According to hybrid DFT (HSE06), a neutral C vacancy (site 2 of 4) in Hf6VC7 (space group C2/m) (42-atom cell) has a near-Fermi-level density of states (DOS, window half-width ≈ 0.4 eV) of 0.166 states/eV per atom.
According to DFT (PBEsol), vanadium incorporated on the aluminum sublattice in CsCl-type PdAl (1 out of 16) has a near-Fermi-level density of states (DOS, window half-width ≈ 0.4 eV) of 0.419 states/eV per atom, a near-E$_F$ spin polarization of 16.52 %, a total magnetic moment per cell of 3.038 μB and a max. atomic spin moment m$_s$ of 2.185 μB.
At the DFT (r2SCAN) level, tetragonal Nb$_4$WSi$_3$ (space group I4/mcm) shows a volume of 15.6 Å³ per atom.
According to DFT (PBEsol), triclinic Hf$_2$PdS$_6$ (space group P$\bar{1}$) (remark: doubtful) has an electron effective mass m* of 0.38 m0.
At the HISS level, the (110) surface of Ba5Mg (space group P4/mmm) (9.2 Å film) shows a near-Fermi-level density of states (DOS, window half-width ≈ 0.2 eV) of 1.280 states/eV per atom.
According to DFT (r2SCAN), a neutral titanium-on-iron antisite in tetragonal Ti$_2$FeRh$_2$CuAl$_2$ (space group P$\bar{4}$m2) (supercell size: 32 atoms) (remark: doubtful) has an average outward displacement of the defect's nearest neighbors of 0.064 Å and a max. displacement of host atoms of 0.073 Å.
According to r2SCAN-L, monoclinic ordered Ta$_{0.8}$Nb$_{0.2}$N (space group Cm) has a near-Fermi-level density of states (DOS, window half-width ≈ 0.4 eV) of 0.060 states/eV per atom.
At the MACE-MPA-0 (machine-learned potential) level, hexagonal KHfCl$_3$ (space group P6$_3$/mmc) shows a formation energy per atom of -1.56 eV per atom.
According to PBEsol+U, the tetragonal CrBr$_2$ (0 0 1) surface (space group P4$_2$/mnm) (9.4 Å thick) (remark: doubtful: it includes the strain energy of another functional's geometry) has a specific surface energy of 0.57 J m-2.
At the hybrid DFT (HSE06) level, trigonal Ti$_2$SnO$_6$ (space group P$\bar{3}$1m) shows a calculated electronic band gap of 3.53 eV.
At the DFT (PBEsol) level, Sr4SiGe3 (space group Pmm2) shows a near-Fermi-level density of states (DOS, window half-width ≈ 0.4 eV) of 0.428 states/eV per atom.
According to r2SCAN+SOC, scandium incorporated on the lanthanum sublattice in rhombohedral La$_2$Y$_2$Zr$_3$O$_{12}$ (space group R$\bar{3}$) (1 out of 4) (remark: doubtful: it includes the strain energy of another functional's geometry) has an energy of substitution of 0.43 eV.